Computed values

| Formula | Space group | Theory | Result |
|---|---|---|---|
| TaPSe | Immm | DFT-r2SCAN | cell parameter a 3.496 Å; unit-cell edge length b 4.877 Å; cell length c 12.30 Å; D_calc 9.210 g/cm³; mean distance to the closest neighbouring atom 2.550 Å; mean nearest-neighbour (NN) distance of selenium for a coordination number of 4 2.724 Å |
| LiCu2VSe3S | Cm | DFT-HSE06 | theoretical band gap 1.71 eV |